PBEsol predicts that Co5TiGe4 (P4/mmm) has a reflectance at 589 nm of 53.29 %, a real part of the complex refractive index at 589 nm of 3.446, an extinction coefficient at 589 nm of 3.122, a real part of the complex refractive index at 193 nm of 1.541 and an extinction coefficient at 193 nm of 3.038. r²SCAN gives Mo5Al2 (R-3m) a reflectance at 589 nm of 54.44 %, a real part of the complex refractive index at 589 nm of 3.913, an extinction coefficient at 589 nm of 3.196, a real part of the complex refractive index at 193 nm of 1.119 and an extinction coefficient at 193 nm of 2.503. LDA gives Mo3V (Fm-3m) a reflectance at 589 nm of 61.81 %, a real part of the complex refractive index at 589 nm of 4.026, an extinction coefficient at 589 nm of 4.112, a real part of the complex refractive index at 193 nm of 0.666 and an extinction coefficient at 193 nm of 2.922. r²SCAN gives InPt6Mn (P4/mmm) (+5.4% shear strain between [110] and [001]) a reflectance at 589 nm of 60.55 %, a real part of the complex refractive index at 589 nm of 3.415, an extinction coefficient at 589 nm of 3.890, a real part of the complex refractive index at 193 nm of 1.620 and an extinction coefficient at 193 nm of 1.761. LDA predicts that In4Rh3 (R-3m) has a reflectance at 589 nm of 51.71 %, a real part of the complex refractive index at 589 nm of 2.148, an extinction coefficient at 589 nm of 2.808, a real part of the complex refractive index at 193 nm of 1.716 and an extinction coefficient at 193 nm of 2.223. PBEsol predicts that NiCr3 (Pm-3n) (-1% biaxial strain in the (001) plane) has a reflectance at 589 nm of 71.43 %, a real part of the complex refractive index at 589 nm of 3.421, an extinction coefficient at 589 nm of 5.325, a real part of the complex refractive index at 193 nm of 0.885 and an extinction coefficient at 193 nm of 2.404. HSE06+BSE gives GeSiO3 (Pm-3m) a reflectance at 589 nm of 21.44 % and a real part of the complex refractive index at 589 nm of 2.725. MS-PBEl gives Ga3In3PSb5 (Pmm2) a reflectance at 589 nm of 75.80 %, a real part of the complex refractive index at 589 nm of 2.873, an extinction coefficient at 589 nm of 5.699 and an extinction coefficient at 193 nm of 2.300. r²SCAN predicts that Pd4Cu5 (C2/m) has a reflectance at 589 nm of 63.70 %, a real part of the complex refractive index at 589 nm of 2.221, an extinction coefficient at 589 nm of 3.755, a real part of the complex refractive index at 193 nm of 0.999 and an extinction coefficient at 193 nm of 1.621. r²SCAN predicts that Nb (Im-3m) (+0.8% biaxial strain in the (110) plane) has a reflectance at 589 nm of 53.63 %, an extinction coefficient at 589 nm of 3.139, a real part of the complex refractive index at 193 nm of 0.774 and an extinction coefficient at 193 nm of 2.964. In experiments on unstrained Nb (Im-3m), the refractive index is 2.89 (at 506 nm). LDA predicts that Sn4InSr (Immm) has a reflectance at 589 nm of 73.36 %, a real part of the complex refractive index at 589 nm of 2.220, an extinction coefficient at 589 nm of 4.793, a real part of the complex refractive index at 193 nm of 0.456 and an extinction coefficient at 193 nm of 1.935. PBEsol predicts that Cu3Au (Pmm2) has a reflectance at 589 nm of 68.40 %, an extinction coefficient at 589 nm of 3.730 and an extinction coefficient at 193 nm of 1.428. PBEsol predicts that Al2PtIrMg4 (P-6m2) (at 2 GPa) has a reflectance at 589 nm of 53.42 %, a real part of the complex refractive index at 589 nm of 3.146, an extinction coefficient at 589 nm of 3.135, a real part of the complex refractive index at 193 nm of 1.240 and an extinction coefficient at 193 nm of 1.798. r²SCAN gives Cu5NiPt4 (P4/mmm) (+2% biaxial strain in the (001) plane, other dimensions held) a reflectance at 589 nm of 62.71 %, a real part of the complex refractive index at 589 nm of 2.183, an extinction coefficient at 589 nm of 3.645, a real part of the complex refractive index at 193 nm of 1.348 and an extinction coefficient at 193 nm of 1.597. PBEsol gives SnSi6C3Ge4 (Cm) (+1.5% uniaxial strain along [100], other dimensions held) a reflectance at 589 nm of 54.25 %, a real part of the complex refractive index at 589 nm of 4.428, an extinction coefficient at 589 nm of 3.042, a real part of the complex refractive index at 193 nm of 1.365 and an extinction coefficient at 193 nm of 2.401. r²SCAN+rVV10 gives V6GePb (Pm-3) (at 6 GPa) a reflectance at 589 nm of 59.99 %, a real part of the complex refractive index at 589 nm of 3.356, an extinction coefficient at 589 nm of 3.817, a real part of the complex refractive index at 193 nm of 1.933 and an extinction coefficient at 193 nm of 2.052. PBEsol predicts that IrMg3O6 (R-3) (+2% biaxial strain in the (0001) plane) (remark: doubtful: two programs disagree under PBEsol) has a reflectance at 589 nm of 31.42 %, an extinction coefficient at 589 nm of 1.585 and an extinction coefficient at 193 nm of 1.309. PBEsol predicts that Rh6NbTa (P4/mmm) (-3% biaxial strain in the (001) plane) has a reflectance at 589 nm of 61.24 %, a real part of the complex refractive index at 589 nm of 4.628, an extinction coefficient at 589 nm of 4.011, a real part of the complex refractive index at 193 nm of 0.904 and an extinction coefficient at 193 nm of 2.367. HSE06 predicts that In3Sc4N7 (I4/mmm) (at 12 GPa) has a reflectance at 589 nm of 24.26 %, a real part of the complex refractive index at 589 nm of 2.941, an extinction coefficient at 589 nm of 0.029, a real part of the complex refractive index at 193 nm of 2.860 and an extinction coefficient at 193 nm of 1.688. PBEsol gives Pt3W (P6_3/mmc) (on the lattice of WRh3) a reflectance at 589 nm of 57.54 %, a real part of the complex refractive index at 589 nm of 3.811, an extinction coefficient at 589 nm of 3.571, a real part of the complex refractive index at 193 nm of 1.377 and an extinction coefficient at 193 nm of 2.329. rev-vdW-DF2 gives RaO10 (P4/mmm) a reflectance at 589 nm of 28.61 %, a real part of the complex refractive index at 589 nm of 2.952, an extinction coefficient at 589 nm of 0.960, a real part of the complex refractive index at 193 nm of 1.045 and an extinction coefficient at 193 nm of 0.551. TPSS predicts that bcc Cr has a reflectance at 589 nm of 65.11 %, a real part of the complex refractive index at 589 nm of 4.760, an extinction coefficient at 589 nm of 4.626, a real part of the complex refractive index at 193 nm of 0.720 and an extinction coefficient at 193 nm of 2.029. In experiments on it, the refractive index is 3.1 (at 630 nm). PBEsol predicts that Li2PdY3 (P4/mmm) has a reflectance at 589 nm of 53.00 %, a real part of the complex refractive index at 589 nm of 1.843, an extinction coefficient at 589 nm of 2.757, a real part of the complex refractive index at 193 nm of 1.085 and an extinction coefficient at 193 nm of 1.720. MVS predicts that AuSbSn (R-3m) has a reflectance at 589 nm of 75.75 %, a real part of the complex refractive index at 589 nm of 1.969, an extinction coefficient at 589 nm of 4.865, a real part of the complex refractive index at 193 nm of 0.786 and an extinction coefficient at 193 nm of 1.985.